[optB86b-vdW] tetragonal Al2CoNi (P4/mmm), in the unit cell of CoPtAl2: calculated electronic band gap = 0.00 eV